First-principles data

At the GGA-PBEsol level, Ge diffusion along the coincidence interface of Rh(111) with O-terminated α-quartz SiO2(0001) (near-coincidence 13:4 cell, rotated through 13.9°, SiO2 layer under -1.5% and -1.5% in-plane strain) (remark: the same calculation in r2SCAN missed its lab check; an idealized interface; metastable, as the host can rebuild around the defect) shows an energy of the Ge interstitial or interstitialcy above the most stable state of Ge there of 0.71 eV.

At the r2SCAN+rVV10 level, WCl5 on the siloxane-terminated α-quartz SiO2(0001) surface (molecular adsorption, coverage 0.70 nm⁻²) (remark: not checked against measurements) shows an adsorption energy (negative if bound) of -0.42 eV.

At the ωB97X-D3(BJ) level, the transition state of the gas-phase oxidative addition IrCp + CH3OH → IrH(CH3O)Cp (along the singlet reaction coordinate) shows a O-H distance (breaking bond) of 1.18 Å, a O-H Mayer bond order (breaking bond) of 0.48, a Ir-O distance (forming bond) of 2.06 Å, a Ir-O Mayer bond order (forming bond) of 0.46, a Ir-H distance (forming bond) of 1.74 Å and a Ir-H Mayer bond order (forming bond) of 0.53.

At the r2SCAN on HSE06 geometries level, a Pt-on-Al substitution in wurtzite AlN [#186] (charge 0, spin 3/2, about C3v symmetry, nucleus: N with 3 Al at 1.87 Å and 1 Pt at 2.10 Å, 2.1 Å from the atom with the most spin) shows a quadrupole coupling eQVzz/h of ¹⁴N of 2.52 MHz and a net spin on the atom (in its Voronoi cell) of 0.267 electrons.